## CaSr3O4 (Pm-3m)
PBE0 results
theoretical least direct gap: 5.60 eV
density: 4.66 g/cm³
energy above competing phases: 35 meV/atom